First-principles data

## pristine Ru(0001), reaction [C6H17N2Si]* + HfCp2Me2 → Me* + [C6H17N2Si]Hf(C5H5)2Me* (HfCp2Me2 = bis(cyclopentadienyl)dimethylhafnium) at a full inhibitor layer of bis(dimethylamino)dimethylsilane (bound by SiMe2(NMe2)2 → SiC6H17N2* + ½ H2; 1.9 per nm²), surface cell area 1.57 nm²
rev-vdW-DF2//r2SCAN+rVV10 results
remark: not checked against measurements; an unconfirmed saddle
saddle-point energy relative to the isolated reactants: 1.83 eV
activation barrier relative to the adsorbed state: 2.40 eV

## amorphous HfO2 with 6.7 OH per nm², reaction O-[C4H12NSi]* + Hf(OiPr)4 → O-Hf(OiPr)3* + [C4H12NSi]OiPr (Hf(OiPr)4 = tetraisopropoxohafnium) at a full inhibitor layer of bis(dimethylamino)dimethylsilane (bound by SiMe2(NMe2)2 + H* → SiC4H12N* + C2H7N; 1.7 per nm²), less one molecule per cell,, 1.19 nm² cell
r2SCAN+rVV10 results
remark: not checked against measurements; one patch of a glass that a learned potential made
saddle-point energy relative to the isolated reactants: -0.33 eV
adsorbed-product state energy with respect to the isolated reactants: -1.25 eV
reaction energy between isolated reactants and isolated products: -0.21 eV

## clean TiN(100), reaction RuO4 → RuO3* + O* at a full inhibitor layer of butyltrihydroxysilane (bound by Si(nBu)(OH)3 → SiC4H11O3* + ½ H2; 5.6 per nm²), surface cell area 1.78 nm²
r2SCAN+rVV10 results
remark: not checked against measurements; from a constrained structure, not a true saddle
saddle-point energy relative to the isolated reactants: 2.35 eV
activation barrier relative to the adsorbed state: 2.98 eV
transition-state destabilization by the inhibitor (positive if raised), inhibited minus uninhibited surface at their respective best sites: 9.33 eV

## pristine Cu(110), reaction MoCl5 → MoCl5* (between the inhibitors) at a full inhibitor layer of aniline (bound by aniline → C6H6N* + ½ H2; 3.7 per nm²), surface cell area 1.08 nm²
r2SCAN+rVV10 results
remark: not checked against measurements; the top may be a constrained point on the way into the layer
saddle-point energy relative to the isolated reactants: -1.22 eV

## amorphous SiO₂ surface with an OH density of 4.1 nm⁻², reaction O-[C3H9Si]* + Cu(dmap)2 → O-Cu(dmap)* + [C3H9Si]dmap (Cu(dmap)2 = bis(1-dimethylamino-2-propoxo)copper) at a full inhibitor layer of (dimethylamino)trimethylsilane (bound by SiMe3(NMe2) + H* → SiC3H9* + C2H7N; 2.8 per nm²), less one molecule per cell,, surface cell area 1.45 nm²
optB88-vdW//r2SCAN+rVV10 results
remark: not checked against measurements; an unconfirmed saddle; one patch of a glass that a learned potential made; the slab has a lower form
saddle-point energy relative to the isolated reactants: 0.77 eV
activation barrier relative to the adsorbed state: 2.20 eV

## pristine W(110), reaction [C6H5N]H* + Ru(EtCp)2 → [C6H5N]Ru(EtCp)* + EtCpH (Ru(EtCp)2 = bis(ethylcyclopentadienyl)ruthenium) at a full inhibitor layer of aniline (bound by aniline → C6H6N* + ½ H2; 2.7 per nm²), surface cell area 1.48 nm²
optB88-vdW//r2SCAN+rVV10 results
remark: not checked against measurements
saddle-point energy relative to the isolated reactants: 2.09 eV
activation barrier relative to the adsorbed state: 3.27 eV
adsorbed-product state energy with respect to the isolated reactants: 2.03 eV

## amorphous Al₂O₃ surface with an OH density of 7.2 nm⁻², reaction C10H23Si* + H2 → C10H24Si + H* at a full inhibitor layer of (dimethylamino)dimethyl(octyl)silane (bound by SiMe2(nOct)(NMe2) + H* → SiC10H23* + C2H7N; 2.7 per nm²), surface cell area 1.11 nm²
optB88-vdW//r2SCAN+rVV10 results
remark: r2SCAN+rVV10 missed its lab check on layers' densities and losses; a lower path may exist; crowded by its periodic images; one patch of a glass that a learned potential made; the slab has a lower form
saddle-point energy relative to the isolated reactants: 2.29 eV